Task: estimate the optB88-vdW//r²SCAN+rVV10 result for the reaction N-H* + MoF6 → N-MoF5* + HF on TiN(111) slab with NH groups filling all the positions that would continue the N sublattice (0.93 nm² of surface per supercell) (remark: r2SCAN+rVV10 missed its lab check on barriers; crowded by its periodic images; the adsorbed molecule is an ion).
Answer: activation barrier (from the adsorbed state) 1.78 eV

Q: What does r²SCAN+rVV10 give for the reaction O-H* + Ru(EtCp)2 → O-Ru(EtCp)* + EtCpH (Ru(EtCp)2 = bis(ethylcyclopentadienyl)ruthenium) at a full inhibitor layer of butylphosphonic acid (bound by BuPO3H2 + OH* → PC4H10O3* + H2O; 3.8 per nm²), less one molecule per cell, on disordered RuO$_{2}$/Ru(0001) with 3.8 OH nm⁻², a stand-in for ruthenium's native oxide (1.57 nm² of surface per supercell) (remark: not checked against measurements; from a constrained structure, not a true saddle; one patch of a glass that a learned potential made; the reference layer relaxed to a lower form)?
A: The activation barrier (from the adsorbed state) is 5.56 eV.

Task: estimate the optB88-vdW//r²SCAN+rVV10 result for the reaction Ru(chd)(cymene·H)* + H2 → Ru(cymene·H)(H2)* + chd on amorphous WO3 with 4.1 OH per nm² (a model of tungsten's native oxide), carrying the product of O-H* + Ru(cymene)(chd) → O-Ru(chd)(cymene·H)* (1.46 nm² of surface per supercell) (remark: not checked against measurements; a higher saddle may lie on the way; a lower path may exist; an unconfirmed saddle; one patch of a glass that a learned potential made).
Answer: activation barrier (from the adsorbed state) 1.14 eV and transition-state energy (relative to the separated reactants) 1.04 eV

Task: estimate the optB88-vdW//r²SCAN+rVV10 result for the reaction Ru(PhEt)(Et-chd) → Ru(PhEt)* + Et-chd (Ru(PhEt)(Et-chd) = (1-ethyl-1,4-cyclohexadiene)(ethylbenzene)ruthenium) on amorphous Si$_{3}$N$_{4}$ surface with 4.3 F atoms and 4.3 NH groups per nm² (1.16 nm² of surface per supercell) (remark: r2SCAN+rVV10 missed its lab check on barriers; a higher saddle may lie on the way; a lower path may exist; an approximate top, which may be no true saddle; crowded by its periodic images; its edge-sharing tetrahedra may be unusually reactive; one patch of a glass that a learned potential made; the slab has a lower form).
Answer: activation barrier (from the adsorbed state) 1.95 eV

Q: What does optB88-vdW//r²SCAN+rVV10 give for the reaction HfCl4 → HfCl3* + Cl* on (001)-oriented monoclinic HfO$_{2}$ with an aminated surface of 3.8 NH$_{2}$ bridges and 3.8 OH bridges per nm² (1.06 nm² of surface per supercell) (remark: r2SCAN+rVV10 missed its lab check on barriers; a lower path may exist; the slab has a lower form)?
A: The activation barrier (from the adsorbed state) is 1.65 eV and the transition-state energy (relative to the separated reactants) is -0.51 eV.

Task: estimate the r²SCAN+rVV10 result for the reaction [C2H3O2]* + WF6 → F* + [C2H3O2]WF5* at a full inhibitor layer of acetic acid (bound by AcOH → C2H3O2* + ½ H2; 7.4 per nm²) on pristine W(110) (1.48 nm² of surface per supercell) (remark: not checked against measurements; a higher saddle may lie on the way; its electronic state is in doubt; the adsorbed precursor is ionized, so this holds only at about one per cell).
Answer: activation barrier (from the adsorbed state) 3.03 eV

Task: estimate the ωB97M-V//r²SCAN+rVV10 result for the reaction Ru(cymene)(chd·H)* + H2 → Ru(chd·H)(H2)* + cymene (with further changes of bonds) on amorphous SiO$_{2}$ at an OH density of 4.1 per nm² on which Ru(cymene)(chd) has bound as O-Ru(cymene)(chd·H)* by taking H from a surface O-H* (1.45 nm² of surface per supercell) (remark: not checked against measurements; a lower path may exist; one patch of a glass that a learned potential made; the precursor's own reaction is doubtful; the saddle covers only part of the step; the slab has a lower form).
Answer: activation barrier (from the adsorbed state) 1.54 eV and transition-state energy (relative to the separated reactants) 1.35 eV

Q: What does optB88-vdW//r²SCAN+rVV10 give for the reaction Hf(MeCp)2Me2 → Hf(MeCp)2Me* + Me* (Hf(MeCp)2Me2 = dimethylbis(methylcyclopentadienyl)hafnium) on pristine Cu(111) (1.48 nm² of surface per supercell) (remark: r2SCAN+rVV10 missed its lab check on barriers)?
A: The activation barrier (from the adsorbed state) is 0.92 eV and the transition-state energy (relative to the separated reactants) is -0.10 eV.

Task: estimate the HSE06-D3(BJ)//r²SCAN+rVV10 result for the reaction AsH3 → AsH2* + H* on Ge(100) (2×1) reconstructed surface with every dimer atom capped by one H (1.28 nm² of surface per supercell) (remark: r2SCAN+rVV10 missed its lab check on barriers).
Answer: activation barrier (from the adsorbed state) 2.02 eV and transition-state energy (relative to the separated reactants) 1.66 eV

Task: estimate the r²SCAN+rVV10 result for the reaction Si-H* + MoOCl4 → Si-MoOCl3* + HCl on Si(100)-(2×1), with one NH2 and one H on each dimer, and every NH2 on the same side of the row (1.18 nm² cell) (remark: this method missed its lab check on barriers; an electron probably moves on adsorption).
Answer: activation barrier (from the adsorbed state) 1.07 eV

Q: What does optB88-vdW//r²SCAN+rVV10 give for the reaction aniline → NHPh* + H* (by N-H scission) on bare CoSi2(111), ending in a Si-Co-Si trilayer (1.10 nm² cell) (remark: r2SCAN+rVV10 missed its lab check on barriers)?
A: The activation barrier (from the adsorbed state) is 0.96 eV and the transition-state energy (relative to the separated reactants) is -0.11 eV.

Task: estimate the ωB97M-V//r²SCAN+rVV10 result for the reaction O-H* + RuO4 → O-RuO3(OH)* on hydroxylated rutile SnO2(110), with 4.7 terminal OH and 4.7 bridging OH per nm² (1.29 nm² cell) (remark: r2SCAN+rVV10 missed its lab check on barriers; its electronic state is in doubt; sensitive to the slab's thickness).
Answer: activation barrier (from the adsorbed state) 1.19 eV and transition-state energy (relative to the separated reactants) 0.74 eV